Computed values

| Formula | Symmetry | System | Method | Remark | Result | experiment |
|---|---|---|---|---|---|---|
| Pr₄MgNi | F4̄3m, no. 216 | - | r²SCAN | - | density 6.09 g/cm³; energy above competing phases -3 meV/atom; states at Fermi level 0.92 per eV per atom | - |
| K2MgCl4 | I4/mmm | - | TASK | - | computed excess of the least direct gap over the band gap in TASK 0.25 eV | - |
| Ca3CrN3H | P63/m | (10-10) surface, no spin | r²SCAN+rVV10 | - | surface energy 1.17 J/m2 | - |
| WSe₂:Ta ([Ta] = 10^17.1 cm⁻³, growth temperature 1100 °C, anion share 0.3) | - | - | VASP (PBEsol with hybrid band edges) | an upper limit | log10 of the compensating charge per cm³ 12 | - |
| H₂N–Si(μ-S)Si(O)–OH dimer subjected to +1% strain | - | - | GGA-PBE | - | strain and crowding energy 0.70 eV per dimer; ionisation energy 4.40 eV | - |
| CaNi₄In | F4̄3m, no. 216 | - | r²SCAN | - | formation energy -0.17 eV/atom | - |
| GdCu₂ | P6/mmm, no. 191 | - | r²SCAN | - | formation energy -0.19 eV/atom | - |
| Ca₂CuZn₂P₃ | P6₃/mmc, no. 194 | - | HSE | - | computed least direct gap 1.30 eV | - |
| AcRh(010) surface | Cmcm, no. 63 | - | GGA-PBE | - | surface energy 0.56 J/m2 | - |
| Rb₂LiTlCl₆ | Fm3̄m, no. 225 | - | HSE | - | computed band gap 2.93 eV | - |
| skippenite (Bi₂TeSe₂) | R3̄m, no. 166 | (0001) surface plane | HSE06, with the vacuum from r²SCAN+rVV10 | - | ionisation energy by HSE06 5.61 eV; electron affinity by HSE06 at the most stable face 4.58 eV | - |
| CaAl4O7 | C2/c | - | GGA-PBEsol | - | density 2.89 g/cm³ | density = 2.9 g/cm³ (specific gravity) |
| sphalerite (ZnS) | - | - | a fit to the RPA's screening (on r²SCAN's bands) | - | inverse range of the screening 1.28 Å⁻¹ | - |
| Ba2Rh3Pt | R-3m | - | r²SCAN | the magnetic order is undecided | magnetic moment 0.11 μB/atom | - |
| CsAc₂Te₃ | P3̄m1, no. 164 | - | r²SCAN | - | density 6.20 g/cm³; energy above competing phases 9 meV/atom; cohesive energy 4.20 eV/atom; states at Fermi level 0.30 per eV per atom | - |
| TiNbIr₆ | P4/mmm, no. 123 | - | r²SCAN | - | magnetic moment 0.00 μB/atom | - |
| ZnIn2Ga2O7 | P63/mmc | - | r²SCAN | - | volume 12.0 Å³/atom | - |
| Th₂PbN | P4/nmm, no. 129 | - | r²SCAN | - | formation energy -1.13 eV/atom | - |
| ZrCoGe | Pnma, no. 62 | - | r²SCAN | - | formation energy -0.68 eV/atom | - |
| Eu₂Ni₃Sb₄ | P4̄m2, no. 115 | - | r²SCAN | - | magnetic moment 0.00 μB/atom | - |
| structure with chemical formula Ga₄As₃Sb | - | - | GGA-PBEsol | - | energy above the binaries 25.4 meV per atom | - |
| AgCl | P6₃/mmc, no. 194 | ion: Ag, by: vacancy, directions: 1 | r²SCAN+rVV10 (on a learned potential's structures, which DFT didn't relax again where its forces were small, with any size correction from that potential's own relaxations) | - | migration barrier for Ag by vacancies 0.12 eV | - |
| ThV₂Si₂(103) surface | I4/mmm, no. 139 | - | r²SCAN | - | surface energy 1.69 J/m2 | - |
| La3Mg3Ni2Au | P-6 | (11-20) surface, no spin | r²SCAN | - | surface energy 0.92 J/m2 | - |